Calculated properties

formula & symmetry & functional & transverse wave speed c_T in a polycrystalline solid [km/s] & θ_D from elastic constants [K] \\
\hline
Hf2PdTe6 & R-3, No. 148 & DFT (PBEsol) & 1.119 & 122.3 \\
LaGaSe2 & Pmn21 & hybrid DFT (HSE06) & 2.466 & 278.8 \\
SrLi2SiTe4 & I222, No. 23 & DFT (PBEsol) & 1.749 & 189.4 \\
KLi2SbSe2S2 & Fmm2, No. 42 & PET-OMat-S (machine-learned potential) & 1.852 & 205.8 \\
Sr4OSe3 & Pmmm & DFT (PBEsol) & 2.460 & 272.8 \\
Zn3HgSe2STe & Pm, No. 6 & PET-OMat-S (machine-learned potential) & 1.943 & 218.7 \\
Ta2Pd5RuSi4 & I4/mmm, No. 139 & DFT (PBEsol) & 2.108 & 293.6 \\
EuRhGa & P4/nmm, No. 129 & DFT (PBEsol) & 1.847 & 222.3 \\
InB2AlP4 & Pm, No. 6 & PET-OMat-S (machine-learned potential) & 3.998 & 511.9 \\
SrCa3Sb8 & Cm, No. 8 & PET-OMat-S (machine-learned potential) & 1.804 & 192.1 \\
Al3P2As & I-4m2, No. 119 & DFT (PBEsol) & 3.922 & 469.3 \\
Li2ZnBr2Cl2 & Cmm2, No. 35 & PET-OMAD-S+D3(BJ) (machine-learned potential) & 1.580 & 185.8 \\